DD-PBE0 + transition-state theory with r2SCAN prefactors run on an O vacancy holding one H in amorphous Al-Sn-Zn oxide (Al:Sn:Zn = 1:2:4), mean over sites (remark: a learned potential made the glass; not checked against measurements) finished: common logarithm of the jump frequency in s⁻¹ for the lowest-barrier H migration step among metal cations, charge state +1, at 100 °C = -8.9, common logarithm of the jump frequency in s⁻¹ for the lowest-barrier H migration step among metal cations, charge state +1, at 250 °C = -2.6, common logarithm of the jump frequency in s⁻¹ for the lowest-barrier H migration step among metal cations, charge state +1, at 400 °C = 0.8
HSE06 on r2SCAN geometries run on amorphous multicomponent oxide with In, Ga and Zn cations in a mole ratio of 2:1:2, H atom (neighbours Zn at 1.65 Å (which has 3 O), Ga at 2.03 Å (4 O), Zn at 2.05 Å (4 O); nearest O at 2.44 and 2.71 Å) at interstitial H (charge -1; as H on metal; nearest metals Zn at 1.7 Å, Ga at 2.0 Å, Zn at 2.0 Å, Ga at 3.1 Å and Zn at 3.2 Å) (remark: such values missed their lab check, which had only other elements; a learned potential made the glass; usually not the lowest form at this charge) finished: quadrupolar coupling C_Q(²H) = 0.055 MHz, EFG tensor asymmetry = 0.33
RPBE//r2SCAN+rVV10 run on bare α-Al2O3(0001), reaction Al* + 3 HCl(g) + en(g) → Al vacancy holding 3 H + AlCl3(en)(g) (en = ethylenediamine) at a top Al atom (originally bonded to 3 O), 1.37 nm² cell (remark: not checked against measurements) finished: overall reaction energy, normalised to the number of atoms removed = -2.63 eV
ωB97M-V/C-PCM//B3LYP-D4 run on Sc–O bond cleavage in Sc(OH)2(H2O)-OSc(OH)2(H2O) (a cluster model of Sc2O3) by HF2⁻ in aqueous solution, 3 extra explicit H2O, [etchant] = 1 M, incoming ligand coordinates to the metal first (remark: this method missed its lab check; the change with temperature is unreliable; the metal has fewer neighbors than in many solids, so may react far more easily than its film; the metal may hold too few waters; ωB97M-V's barriers on metals are below measured ones; forms with a further bridge, which can be much lower, were left out) finished: lg(k/s⁻¹) per bond from Eyring theory at 80 °C and c(etchant) = 1 mol/L = 3.3
rev-vdW-DF2 run on clean Mo(110), band of the antisymmetric C-H stretch of CH3 bonded to C (mixed with the antisymmetric C-H stretch of CH2 bonded to C and Zn; the 2nd highest in wavenumber of 3 such; one mode per cell) at the reacting site after the step ZnEt2 → ZnEt* + Et*, lateral cell size 1.1 nm² (remark: such values missed their lab check in r2SCAN+rVV10; the product may have lower forms) finished: ω_harm = 2983 cm^-1
r2SCAN+rVV10 with HSE06 band edges run on stibnite Sb2S3, Pd_{i} defect, at the chemical-potential limit giving the lowest formation energy, Δμ(Pd) = -0.71 eV (elemental reference) (remark: a lower state may be missing; not checked against measurements) finished: charge-state -2 formation energy (EF at the VB maximum) = 3.53 eV, defect formation energy at mid-gap = 1.11 eV
DD-RSH-CAM + a hydrogenic model with r2SCAN's band mass run on 3R-MoS2 [R3m], Gd on Mo's site (remark: the carriers may be the host's own; this method missed its lab check; 4f levels left out) finished: trap level Et − Ev (0/-) = 0.08 eV, trap depth Ec − Et (0/-) = 1.24 eV
DFT (r2SCAN) run on wurtzite GaN [P63mc], nearest-neighbor Al_{Ga}–Vac_{Ga} pair, charge -3, C1 symmetry, local vibrational mode: the highest of 5 found about its light atoms, mainly a stretch of N-Al finished: isotopic shift in harmonic frequency on replacing ¹⁴N with ¹⁵N at a site 1.79 Å from the defect's Al = -21.0 cm^-1
DD-PBE0 on r2SCAN geometries run on amorphous Si2N2O with one added Mn atom, Fermi energy at midgap (remark: not checked against measurements; a learned potential made the glass; no lower charge was tried; the guest binds to a flaw of the glass in some cells; this method may prefer other sites) finished: most stable charge state = 0.00 e
hybrid DFT (HSE06) run on cubic La2O3 [Ia-3], P_{La} defect, site 8a, first shell 6 × O at 2.45 Å on average, μi = μi(elemental) (remark: a hybrid suits this metal reservoir poorly; not checked against measurements) finished: defect formation energy at mid-gap = 3.61 eV, thermodynamically stable charge state at EF = E_VBM + Eg/2 = 2 e, charge-state +2 formation energy (EF at the VB maximum) = -1.34 eV, charge-state 0 formation energy (EF at the VB maximum) = 5.42 eV
r2SCAN on HSE06 geometries run on orthorhombic HfO2 [Pca21], nearest-neighbor Sr_{Hf}–Y_{Hf} pair, charge 0, spin 1/2, about C1 symmetry, nucleus: Y with 8 O at 2.10 to 2.53 Å, part of the defect, 4.34 Å from the atom with the most spin (remark: a lower, rearranged state exists; the electron may be partly the host's own; the isotropic part lacks core polarization) finished: isotropic HFCC of ⁸⁹Y = -0.23 MHz, anisotropic ⁸⁹Y hyperfine parameter b (A∥ = a + 2b) = -0.45 MHz
TASK run on near-interfacial O vacancy in the Al2O3/GaAs(001) heterostructure (As-terminated substrate), located 1.8 Å into the amorphous Al2O3 film from interface 1, the upper As-terminated (001) GaAs surface (remark: one site in one model; the glass itself may hold the carrier; the same calculation in HSE06 missed its lab check) finished: thermodynamic charge transition level ε(0/-2) referenced to the GaAs valence band maximum = 1.44 eV
HSE06 (relaxed in HSE06) run on self-trapped holes (a peroxide at charge +2) in amorphous In-Zn oxide (In:Zn = 5:1), avg. of sites at the VB top (remark: a learned potential made the glass; not checked against measurements, and a related check on crystals missed) finished: trap depth Ec − Et (2+/0) = 0.95 eV, trap depth Ec − Et (2+/+) = 0.51 eV, trap depth Ec − Et (+/0) = 1.40 eV, trap level Et − Ev (2+/0) = 1.03 eV, trap level Et − Ev (2+/+) = 1.48 eV, trap level Et − Ev (+/0) = 0.58 eV
DFT (r2SCAN) run on orthorhombic TiSi [Pnma], Sc dissolved, chemical potentials bounded by the elemental phases or spontaneous vacancy formation, competing compounds not considered (remark: this method missed its lab check) finished: activation energy for Ti-vacancy-mediated diffusion at equilibrium under Ti-rich conditions, referenced to the most stable site = 6.60 eV, equilibrium activation energy Q for diffusion via Ti vacancies in the Si-rich limit, measured from its lowest-energy site = 4.99 eV
DFT (r2SCAN) run on In-Ga-O in the amorphous phase (In:Ga at. ratio 3:1), O atom (bonded to 4 In; 2.99 Å from the defect) at interstitial H (charge +1; as a hydroxyl; nearest metals In at 2.4 Å, In at 2.6 Å, Ga at 2.8 Å, In at 2.8 Å and In at 3.0 Å) (remark: such values missed their lab check; a learned potential made the glass; includes a lasting rearrangement of the glass) finished: ¹⁷O quadrupole coupling C_Q (eQV_zz/h) = 1.89 MHz, EFG tensor asymmetry = 0.34
r2SCAN+rVV10 run on Ta at the coincidence interface of Ru(0001) with two sheets of graphene, substituting on the most compressed Ru site, one solute atom per 0.82 nm², matched at 13:16 surface cells, rotated by 13.9°, graphene strained by -1% and -1% (remark: not checked against measurements; an idealized interface, with no sites tried inside the graphene) finished: E_seg relative to a substitutional site in bulk Ru (negative if bound) = -0.27 eV
rev-vdW-DF2 run on Ru(cymene)(tmm) adsorbed on Ru(0001) precovered with 7.5 NH per nm², 1.59 nm² cell, cymene: p-cymene, tmm: trimethylenemethane (remark: this method missed its lab check on clean surfaces; the layer has a lower arrangement that the search missed) finished: ΔE_ads (negative for stable adsorption) = -0.97 eV
r2SCAN molecular dynamics run on α-quartz SiO2(0001) with a geminal silanol density of 9.7 nm⁻², one impact of a neutral 25 eV Ar atom, incident along the normal, aimed at a point 0.1 Å from the highest Si atom, on a line that passes 1.36 Å from O at the top and 1.42 Å from O 0.2 Å below the top, slab at 0 K, at the moment of the greatest force on the projectile (remark: the total energy wasn't well conserved; one trajectory, not a mean) finished: E_kin,proj = 4.91 eV
hybrid DFT (HSE06) run on wurtzite AlN, nearest-neighbor Li_{Al}–Vac_{N} pair, charge -2, spin 1/2, about Cs symmetry, nucleus: Al with 3 N at 1.90 to 1.92 Å, with the most spin (remark: the isotropic part lacks core polarization) finished: principal ²⁷Al hyperfine coupling of smallest magnitude = 438 MHz, intermediate-magnitude principal component of A(²⁷Al) = 439 MHz, aluminum-27 A-tensor principal value with the largest magnitude = 513 MHz
LAK on r2SCAN geometries run on In-Zn-O in the amorphous phase (In:Zn at. ratio 1:5), Zn atom (bonded to 4 O at 1.90 to 2.16 Å), defect-free, melt-quenched sample 3 (remark: such values missed their lab check; a learned potential made the glass) finished: nuclear quadrupole coupling constant C_Q of ⁶⁷Zn = 26.2 MHz
detailed balance with unit sticking on rev-vdW-DF2 run on Al(CH2CHCH2)(N(CH3)2)2 adsorbed on Al-terminated Ni2Al3(10-11) (remark: this method missed its lab check on binding energies) finished: log10 of the desorption rate constant in s⁻¹ at 200 °C = -14.1, log10 of the desorption rate constant in s⁻¹ at 300 °C = -7.8, log10 of the desorption rate constant in s⁻¹ at 400 °C = -3.4
PBEsol ΔSCF on HSE06 geometries run on SiO2 on Si3N4, N atom (bonded to 3 Si at 1.71 to 1.75 Å; 2.8 Å from the defect's centre; 6.4 Å into the amorphous Si3N4 from the other interface) at an N vacancy (charge +1; 6.2 Å into the amorphous Si3N4 from the interface) in a stack (remark: atoms' shifts narrowly missed their lab check; one small model of the interface) finished: core-level shift (CLS) of N 1s from its mean binding energy inside the pristine (defect-free) amorphous Si3N4 = 0.51 eV, N 1s binding energy shift due to initial-state effects, relative to the line averaged over the interior of the amorphous Si3N4 before the defect is introduced = 0.58 eV, N 1s final-state shift, referenced to the mean peak position in the interior of the pristine amorphous Si3N4 = -0.07 eV
transition-state theory on PBEsol with r2SCAN+rVV10's prefactor run on a single Mn adatom at an A step (with a square microfacet) of Re(0001) (remark: the same calculation in r2SCAN+rVV10 missed its lab check on barriers; functionals disagree on its spin; the prefactor is assumed, and may be tenfold off) finished: single-path rate of adatom descent at the step via atomic exchange at 25 °C = 180 s⁻¹, single-path rate of adatom descent at the step via atomic exchange at 100 °C = 18000 s⁻¹, single-path rate of adatom descent at the step via atomic exchange at 250 °C = 3.3e+06 s⁻¹, single-path rate of adatom descent at the step via atomic exchange at 400 °C = 5.9e+07 s⁻¹
RPBE on r2SCAN geometries run on substitutional B on the Ru site in amorphous Ru80P20, avg. over sites (remark: not checked against measurements; a learned potential made the glass; some hops differ from the host atom's; sites were chosen for an easy hop of the host's atom) finished: dopant–vacancy pair binding energy, adjacent Ru vacancy, positive if attractive = 0.04 eV
collision-limit rate theory on PBE0-D3(BJ)//ωB97X-D3(BJ) run on gas-phase Cl/N(CH3)2 exchange between IrCl(CO)3 and Al(N(CH3)2)3 yielding Ir(N(CH3)2)(CO)3 and Al(N(CH3)2)2Cl (remark: not checked against measurements; no saddle was found, and the real rate may be far lower; the pair may be trapped as a complex) finished: log10 of an upper limit on the rate constant (cm³ molecule⁻¹ s⁻¹) at 100 °C in the high-pressure limit = -10.1, log10 of an upper limit on the rate constant (cm³ molecule⁻¹ s⁻¹) at 200 °C in the high-pressure limit = -9.9, log10 of an upper limit on the rate constant (cm³ molecule⁻¹ s⁻¹) at 300 °C in the high-pressure limit = -9.8, log10 of an upper limit on the rate constant (cm³ molecule⁻¹ s⁻¹) at 400 °C in the high-pressure limit = -9.8
DFT (PBEsol) run on P in place of an interfacial Sc atom in the Al3Sc(111)/Ru(0001) coincidence cell, 1 solute per 0.87 nm², 3:13 surface unit cell match, twist angle 16.1°, Ru strain 2.7% and 2.7% (remark: the same calculation in r2SCAN missed its lab check; an idealized interface, with no sites tried inside the Ru; the conductor would break within itself first) finished: effect of solute on work of separation, per solute atom, Rice-Wang (positive = cohesion-enhancing, negative = embrittling), Ru-side fracture surface carrying the solute = -0.62 eV
hybrid DFT (HSE06) run on Hf0.25Zr0.75O2:Ti (Pca2₁, Ti on 3.12% of cation sites), zero external stress, one Zr24Hf7TiO64 SQS supercell, one domain, index 1 for the long axis and 3 for the polar axis, pointing along P relative to fluorite (remark: not checked against measurements) finished: second-order elastic constant C44 = 89 GPa, second-order elastic constant C55 = 77 GPa, second-order elastic constant C66 = 121 GPa
DFT (r2SCAN) run on amorphous multicomponent oxide with In, Ga and Zn cations in a mole ratio of 4:1:1, In atom (bonded to 6 O; 3.97 Å from the defect) at an O vacancy with one H 4.2 Å away (charge -1; as H on metal; the missing O was bonded to 1 In and 2 Ga; the metals nearest to the vacant site are Zn at 1.7 Å, In at 1.8 Å, In at 2.3 Å, In at 2.4 Å and Ga at 3.5 Å) (remark: such values missed their lab check, which had only other elements; a learned potential made the glass; metals trap two of the electrons, and in HSE06 such forms are almost never as stable as charge +1) finished: ¹¹⁵In C_Q = -179 MHz, EFG tensor asymmetry = 0.88
rev-vdW-DF2 run on CH3OH* dissociation into CH3O* + H* on ScSi(010) (Sc/Si termination, c < a < b setting) (remark: this method missed its lab check) finished: activation energy from the adsorbed reactant = 0.40 eV, energy of the activated complex relative to the reactant in the gas phase = -0.56 eV
PBEsol (partly with r2SCAN force constants) + T-matrix and Boltzmann transport run on B1 MgO, Ti_{Mg} defect, net charge +1, 1 unpaired e⁻, 1E20 defects/cc, free-carrier scattering omitted (remark: the same calculation in r2SCAN missed its lab check on dopants that give free carriers; the defect's scattering is probably a little low; leaves out scattering by the defect's spin or reorientation; sensitive to a small gap between the defect's levels) finished: phonon thermal conductivity at room temperature with mean free paths limited to 20 nm by boundary scattering = 18.2 W m⁻¹ K⁻¹, phonon thermal conductivity at room temperature with mean free paths limited to 100 nm by boundary scattering = 29.3 W m⁻¹ K⁻¹, phonon thermal conductivity at room temperature with mean free paths limited to 1000 nm by boundary scattering = 39.4 W m⁻¹ K⁻¹
r2SCAN on PBEsol geometries run on cubic Cu [Fm-3m], randomly distributed substitutional Ag on Cu sites, c = 5.8/100 per lattice site finished: approximate relative contribution of copper to the PDOS at EF = 95 %, approximate relative contribution of silver to the PDOS at EF = 5 %
DFT (r2SCAN) run on substitutional Si on the Ta site in amorphous TaB2, avg. over sites (remark: not checked against measurements; a learned potential made the glass) finished: substitution energy relative to bulk Si and bulk Ta = 3.12 eV